Simulation summary

* MgZn6Ga8 [R-3, rhombohedral]: DFT (r2SCAN) worst-axis resistivity scaling figure of merit ρ_0 × λ 12.9 ×10⁻¹⁶ Ω m²
* TmAsS [Pnma, orthorhombic]: DFT (r2SCAN) n(Tm 5d) per atom summed over filled states 2.0, n(As 4s) per atom summed over filled states 1.6, occupied As 4s band center relative to the Fermi level -10.94 eV, n(As 4p) per atom summed over filled states 3.4, n(S 3p) per atom summed over filled states 4.7, occupied S 3p band center relative to the Fermi level -3.40 eV
* Sr2AgAu [Amm2, orthorhombic]: DFT (r2SCAN) formation enthalpy -0.6 eV atom⁻¹
* PuAl2Si2 [Imma, orthorhombic]: DFT (r2SCAN) n(Pu 6d) per atom summed over filled states 3.0, occupied Pu 6d band center relative to the Fermi level -3.66 eV, n(Pu 5f) per atom summed over filled states 5.6, occupied Pu 5f band center relative to the Fermi level -0.70 eV, n(Al 3p) per atom summed over filled states 1.8, occupied Al 3p band center relative to the Fermi level -3.85 eV
* KAsBrF3 [P-1]: DFT (r2SCAN) minimum As–F interatomic distance 1.76 Å, minimum K–F interatomic distance 2.75 Å, minimum As–Br interatomic distance 2.97 Å
* BiAmO3 [C2/m]: r2SCAN shifted to the HSE06 gap principal refractive index at 589 nm (axis nearly normal to the ab plane) 2.38, index of refraction at 589 nm along a principal axis tilted 5° from a 2.54, b-axis refractive index at 589 nm 2.55
* WH [P6_3/mmc, hexagonal]: DFT (r2SCAN) W 5d contribution to N(E_F) in states per eV per W atom 0.55, H 1s contribution to N(E_F) in states per eV per H atom 0.007
* SrAcZn2 [Fm-3m, cubic]: DFT (r2SCAN) CIELAB lightness L* 83, a* (CIELAB colour) 0.00, b* -9, metric chroma C*_ab 9
* MgNiF6 [R-3m, rhombohedral]: hybrid DFT (HSE06) theoretical electronic band gap 4.2 eV
* paracelsian-type SrGa2Si2O8: DFT (r2SCAN) E_hull 0.0 meV per atom, cohesive energy 5.82 eV atom⁻¹, volumetric mass density 3.79 g/cm3
* NbPd14Ag [P4/mmm, tetragonal]: DFT (r2SCAN) mean atomic volume 15 Å³ per atom
* LiScPd2 [P4/mmm, tetragonal]: DFT (r2SCAN) modulus of the scandium nuclear quadrupole coupling e²Qq/h 11.9 MHz, max. NQR freq. (Sc) 2.56 MHz, principal component of the electric field gradient at the palladium site -6.01 ×10²¹ V/m², electric field gradient asymmetry η at the palladium nucleus 0.00, modulus of the palladium nuclear quadrupole coupling e²Qq/h 96.0 MHz, max. NQR freq. (Pd) 28.8 MHz
* AgGa4S7 [Pmn2_1, orthorhombic]: r2SCAN+rVV10 mean atomic volume 24 Å³ per atom
* VO2F [Cc, monoclinic]: DFT (r2SCAN) average electron effective mass 3.00 m_0
* Cu7Zn [Fm-3m, cubic]: DFT (r2SCAN) volume-normalised absorption cross-section of a small spherical particle in water over 400–700 nm 28 μm²/μm³, volume-normalised absorption cross-section of a small spherical particle in water over 700–1350 nm 0.86 μm²/μm³
* Zr5Zn2 [C2/c, monoclinic]: DFT (r2SCAN) Zr 4d contribution to N(E_F) in states per eV per Zr atom 0.78, Zn 3d contribution to N(E_F) in states per eV per Zn atom 0.014
* Ba3P4O13 [P1, triclinic]: DFT (r2SCAN) n(Ba 5p) per atom summed over filled states 5.9, centroid of the occupied Ba 5p PDOS (E_VBM = 0) -9.93 eV, n(P 3p) per atom summed over filled states 1.1, centroid of the occupied P 3p PDOS (E_VBM = 0) -5.24 eV, n(O 2p) per atom summed over filled states 5.1, centroid of the occupied O 2p PDOS (E_VBM = 0) -2.58 eV
* Cs2As2Te5 [P-1, triclinic]: r2SCAN+rVV10 mean Bader effective charge Q_B of Cs 0.78 e, mean Bader effective charge Q_B of As 0.05 e, mean Bader effective charge Q_B of Te -0.33 e
* Sr2CrSnO6 [C2/m]: r2SCAN+U average electron effective mass 2.30 m_0
* Ti5Si [R32, rhombohedral]: DFT (r2SCAN) density of states at the Fermi level 0.73 per eV per atom
* LaPt3Ga2 [P6/mmm, hexagonal]: DFT (r2SCAN) elastic shear modulus 74.0 GPa, elastic modulus (E) 192 GPa, transverse contraction ratio 0.30, volumetric mass density 13.1 g/cm3, bulk modulus −V(∂P/∂V) 159 GPa, universal anisotropy 0.13
* Y2PtGa2 [C2/m, monoclinic]: DFT (r2SCAN) n(Ga 4p) per atom summed over filled states 2.4, occupied Ga 4p band center relative to the Fermi level -2.21 eV
* CuCd2V2O8 [P-1, triclinic]: DFT (r2SCAN) valence-band separation E_v1 − E_v2 within the VBM spin channel 0.47 eV
* TbMnGe [Pnma, orthorhombic]: DFT (r2SCAN) principal component of the electric field gradient at the manganese site -1.80 ×10²¹ V/m², electric field gradient asymmetry η at the manganese nucleus 0.77, modulus of the manganese nuclear quadrupole coupling e²Qq/h 14.3 MHz, max. NQR freq. (Mn) 3.94 MHz, principal component of the electric field gradient at the germanium site 5.64 ×10²¹ V/m², electric field gradient asymmetry η at the germanium nucleus 0.21
* FrRa2Nb3O10 [P4/mmm]: DFT (r2SCAN) m_e* (DOS) 0.86 m_0, effective density of states in the conduction band at 300 K 2e+19 cm⁻³, E_CB2 − E_CB1 0.30 eV, hole effective mass 2.8 m_0, hole density-of-states effective mass 5.6 m_0, effective density of states in the valence band at 300 K 3.3e+20 cm⁻³
* Ca2Pd6Bi [C2/m, monoclinic]: DFT (r2SCAN) mean interband ε″ (800–2500 nm) 37
* Cu12GeSi3 [P4/mmm]: DFT (r2SCAN) mean atomic volume 12 Å³ per atom
* Sr2ScAs2 [Ibam, orthorhombic]: hybrid DFT (HSE06) theoretical electronic band gap 0.1 eV
* RbZnNiCl6 [C2]: r2SCAN+U+rVV10 shifted to the HSE06 gap refractive index extrapolated to infinite wavelength 2.05, optical permittivity ε_opt 4.19, n(589 nm) 1.87, Δn (long-wavelength limit) 0.528, refractive-index anisotropy at 589 nm 0.727, direct optical absorption onset E_onset at 1 μm⁻¹ 1.50 eV
* Ce2Ru2Al [Cmce, orthorhombic]: DFT (r2SCAN) formation enthalpy -0.5 eV atom⁻¹
* Nb9MoO25 [C2]: r2SCAN+U formation enthalpy -2.9 eV atom⁻¹
* C10H8N2Se [P-1, triclinic]: r2SCAN+rVV10 24 component of the elastic stiffness tensor in Voigt notation -1.8 GPa, 25 component of the elastic stiffness tensor in Voigt notation -1.7 GPa, 26 component of the elastic stiffness tensor in Voigt notation 0.9 GPa, 34 component of the elastic stiffness tensor in Voigt notation -2.7 GPa, 35 component of the elastic stiffness tensor in Voigt notation 2.9 GPa, 36 component of the elastic stiffness tensor in Voigt notation 1.0 GPa